First-principles data

When monoclinic ZrO2 (space group P21/c) with 6.25% Ce on the cation sublattice, the dopants stacked plane by plane in adjacent cation planes perpendicular to the c axis of the polar phase (stress-free, Zr30Ce2O64 cell) is calculated with DFT (LDA), the shortest cell edge in the pseudocubic setting is 5.112 Å, the pseudocubic lattice parameter bpc, with apc ≤ bpc ≤ cpc is 5.203 Å and the longest pseudocubic axis is 5.263 Å.

We ran r2SCAN+rVV10 on tetragonal (P42/nmc) Hf0.5Zr0.5O2 with Al on 6.25% of the cation sites, Ga on 6.25% of the cation sites and compensating vacancies on 3.12% of the O sites (stress-free, one quasi-random Hf14Zr14Al2Ga2O62 cell) (remark: not checked against measurements; the tetragonal cell is distorted, and is tetragonal only on average) and found that its shortest cell edge in the pseudocubic setting is 5.034 Å, its pseudocubic lattice parameter bpc, with apc ≤ bpc ≤ cpc is 5.079 Å and its longest pseudocubic axis is 5.206 Å.

We ran DFT-PBEsol on antipolar orthorhombic (Pbca) ZrO2 with Sr on 3.12% of the cation sites and compensating vacancies on 1.56% of the O sites (clamped to the polar phase's (001) plane at 0% biaxial strain, in its own lowest orientation, one quasi-random Zr31SrO63 cell) (remark: not checked against measurements) and found that its shortest cell edge in the pseudocubic setting is 5.056 Å, its pseudocubic lattice parameter bpc, with apc ≤ bpc ≤ cpc is 5.086 Å and its longest pseudocubic axis is 5.267 Å.

We ran DFT-r2SCAN on Hf0.5Zr0.5O2:Ge (Pca2₁, Ge on 6.25% of cation sites) (clamped to the polar phase's (001) plane at +1% biaxial strain, in its own lowest orientation, one quasi-random Hf15Zr15Ge2O64 cell) (remark: not checked against measurements) and found that its shortest cell edge in the pseudocubic setting is 5.009 Å, its pseudocubic lattice parameter bpc, with apc ≤ bpc ≤ cpc is 5.079 Å and its longest pseudocubic axis is 5.355 Å.